Calculated properties

NiAl2S4 (space group C2/m), on the lattice of NiGa2S4
functional: PBEsol+DMFT
maximum dynamically screened moment of a d shell in the paramagnetic state: 1.795 μ_B
maximum instantaneous local moment of a d shell: 1.861 μ_B

LaTi2Ga4 (space group I4/mmm, #139)
functional: PBEsol+DMFT
maximum dynamically screened moment of a d shell in the paramagnetic state: 0.340 μ_B
maximum instantaneous local moment of a d shell: 1.669 μ_B
mass enhancement m*/m: 1.227

VN (space group P-62m, #189)
functional: PBEsol+DMFT
maximum dynamically screened moment of a d shell in the paramagnetic state: 0.096 μ_B
maximum instantaneous local moment of a d shell: 1.691 μ_B
mass enhancement m*/m: 1.249

PdGaTe4 (space group P-1)
functional: PBEsol+DMFT
maximum dynamically screened moment of a d shell in the paramagnetic state: 0.028 μ_B
maximum instantaneous local moment of a d shell: 0.802 μ_B
mass enhancement m*/m: 1.008

Nb3Fe3Ni3InGa2 (space group Imm2, #44)
functional: PBEsol+DMFT
maximum dynamically screened moment of a d shell in the paramagnetic state: 1.139 μ_B
maximum instantaneous local moment of a d shell: 1.968 μ_B
mass enhancement m*/m: 2.392

TaNiCo4 (space group F-43m, #216)
functional: PBEsol+DMFT
maximum dynamically screened moment of a d shell in the paramagnetic state: 0.432 μ_B
maximum instantaneous local moment of a d shell: 1.487 μ_B
mass enhancement m*/m: 1.759

V2Ga (space group I4/mmm, #139)
functional: PBEsol+DMFT
maximum dynamically screened moment of a d shell in the paramagnetic state: 0.306 μ_B
maximum instantaneous local moment of a d shell: 1.905 μ_B
mass enhancement m*/m: 1.351

Ta2MoZn (space group P4/mmm, #123)
functional: PBEsol+DMFT
maximum dynamically screened moment of a d shell in the paramagnetic state: 0.051 μ_B
maximum instantaneous local moment of a d shell: 1.668 μ_B
mass enhancement m*/m: 1.017